Calculated properties

Calculations on Ge₂STe [#6] (under biaxial strain of -1.6% in the (100) plane) with DFT (PBE) (remark: doubtful) yield an energy difference ΔE with respect to the unstrained lattice of 3.007 meV/atom.

With DFT (PBEsol), we obtain for dolomite-type BaB₂TiO₆ (uniaxial strain ∥ [0001]: +3%) an average transverse strain of -0.610 %.

Calculations on In2SeS [P-6m2] with PET-OMAD-S+D3(BJ) (machine-learned potential) yield a C44 of 13.36 GPa and a Poisson's ratio (Voigt–Reuss–Hill average) of 0.294.

Calculations on Pd₃Ag₃Sn₂ [#6] with DFT (PBEsol) yield a ΔHf of -0.07 eV per atom.

Calculations on Cu₅FeSe₆ [#156] (under biaxial strain of -3% in the (0001) plane) with DFT (PBEsol) yield an average volume per atom of 18.2 Å^3/atom.

Calculations on Fe₂NiV₆O₁₈ [#2] with PBE+U yield a ΔHf of -2.14 eV per atom.

Calculations on Zn8Se7Te [R3m] (-0.75% uniaxial strain along [0001]) with DFT (PBEsol) yield a calculated Eg^dir of 0.422 eV.

With DFT (PBEsol), we obtain for Pb₄S₃Se [#166] (ε = -2.4% along [0001], all other strain components zero) an energy difference ΔE with respect to the unstrained lattice of 4.103 meV/atom and an axial stress under uniaxial loading (tensile positive) of -2.034 GPa.

With HSE06 hybrid DFT, we obtain for Mg₂SnSiN₄ [#39] (remark: doubtful: it includes the strain energy of another functional's geometry) an energy per atom referenced to the I4̄ atomic arrangement of 45.74 meV/atom.

With DFT (PBEsol), we obtain for Cs2Te3 [Cmc21] a mh* (harmonic average over directions) of 0.551 m₀.

With HSE06 hybrid DFT, we obtain for VO₂(B) [#12] (under biaxial strain of -1% in the (100) plane) a net magnetization of 0.33 μB per atom.

Calculations on Ni₁₃Ga₈Ge [#12] with DFT (PBE) yield a net magnetization of 0.00 μB per atom.